Calculated properties

| Crystal | System | Functional | Remark | Result |
|---|---|---|---|---|
| the gas-phase reaction Ta((CH3)3CN)(N(CH3)2)3 → Ta(CH3C(CH3)N)(N(CH3)2)3 + CH3 | - | ωB97M(2)//PBE0-D3(BJ) | not checked against measurements | reaction enthalpy at 298 K 325.3 kJ/mol |
| gas-phase reaction CH3CH(CH3)NCH2 → CH3CHCH2 + CH2NH | - | rev-vdW-DF2//PBE0-D3(BJ) | not checked against measurements | reaction enthalpy at 298 K 93.4 kJ/mol |
| gas-phase reaction S(OiPr)2 → S(OH)(OiPr) + propene | - | PBE0-D3(BJ) | not checked against measurements | reaction enthalpy at 298 K 83.7 kJ/mol; reaction entropy at 298 K and 1 bar 189 J/(mol K) |
| the gas-phase protolysis Cu(acac)2 + HCl → Cu(acac)Cl + Hacac | Hacac: acetylacetone (enol), acac: acetylacetonate | PW6B95-D3(BJ)//ωB97X-D3(BJ) | the same calculation in ωB97M-V missed its lab check on transition metals' reaction enthalpies | reaction enthalpy at 298 K 14.5 kJ/mol |
| the gas-phase reaction Co(acac)(CO)2 + NH3 → Co(NH2)(CO)2 + Hacac | acac: acetylacetonato | CCSD(T)//PBE0-D3(BJ) | not checked against measurements; a ground state's spin is unsure; a large T1 diagnostic | reaction enthalpy at 298 K 148.2 kJ/mol |
| gas-phase reaction PH2Et → PH3 + C2H4 | - | ωB97M(2)//PBE0-D3(BJ) | not checked against measurements | reaction enthalpy at 298 K 102.7 kJ/mol |
| gas-phase reaction RhCp(CO)2 → RhCp(CO) + CO | - | ωB97M(2)//PBE0-D3(BJ) | not checked against measurements; a ground state's spin is unsure | reaction enthalpy at 298 K 235.4 kJ/mol |
| the gas-phase reaction Rh(acac)3 → Rh(acac)2(CH3) + CH3C(O)CHCO | acac: acetylacetonate | RPBE//PBE0-D3(BJ) | not checked against measurements | reaction enthalpy at 298 K 127.3 kJ/mol |
| gas-phase reaction Sc(N(CH3)2)3 → Sc(CH3NCH2)(N(CH3)2) + HN(CH3)2 | - | optB88-vdW//PBE0-D3(BJ) | not checked against measurements | reaction enthalpy at 298 K 240.9 kJ/mol |
| gas-phase reaction GeCl3(NEtMe) → GeHCl3 + MeN=CHMe | - | ωB97M-V//PBE0-D3(BJ) in PySCF | not checked against measurements | reaction enthalpy at 298 K 101.8 kJ/mol |
| gas-phase protolysis Pt(acac)2 + HI → Pt(acac)I + Hacac | Hacac: acetylacetone (enol), acac: acetylacetonate | ωB97M-V//ωB97X-D3(BJ) | this method missed its lab check on transition metals' reaction enthalpies | reaction enthalpy at 298 K 71.0 kJ/mol; Gibbs energy of reaction at 100 °C and 1 bar 40.8 kJ/mol; Gibbs energy of reaction at 200 °C and 1 bar 32.6 kJ/mol; Gibbs energy of reaction at 300 °C and 1 bar 24.5 kJ/mol; Gibbs energy of reaction at 400 °C and 1 bar 16.5 kJ/mol |
| the gas-phase reaction Al(CH3)BrCl → Al(CH3)Br + Cl | - | CCSD(T)//PBE0-D3(BJ) | not checked against measurements | reaction enthalpy at 298 K 490.7 kJ/mol |
| ligand redistribution TiI4(g) + SiH(CH3)3(g) → TiHI3(g) + SiI(CH3)3(g) | - | PBE0-D3(BJ)//ωB97X-D3(BJ) | not checked against measurements | reaction enthalpy at 298 K 73.1 kJ/mol |
| WCl$_6$ + HCOOH → W(HCOO)Cl$_5$ + HCl (gas-phase protonolysis) | - | PW6B95-D3(BJ)//ωB97X-D3(BJ) | the same calculation in ωB97M-V missed its lab check on transition metals' reaction enthalpies | reaction enthalpy at 298 K 13.7 kJ/mol |
| gas-phase abstraction Ru(PhEt)(chd) + CH3 → Ru(cyclo[C(CH2CH2)CHCHCHCHCH])(chd) + CH4 | PhEt: ethylbenzene, chd: 1,3-cyclohexadiene | ωB97M-V//ωB97X-D3(BJ) | this method missed its lab check on transition metals' reaction enthalpies | reaction enthalpy at 298 K -16.5 kJ/mol; Gibbs energy of reaction at 100 °C and 1 bar -15.1 kJ/mol; Gibbs energy of reaction at 200 °C and 1 bar -15.0 kJ/mol; Gibbs energy of reaction at 300 °C and 1 bar -14.9 kJ/mol; Gibbs energy of reaction at 400 °C and 1 bar -14.9 kJ/mol |
| the gas-phase reaction Ti(tBu)Cl3 → TiHCl3 + Me2C=CH2 | - | CCSD(T)//PBE0-D3(BJ) | not checked against measurements | reaction enthalpy at 298 K 140.8 kJ/mol |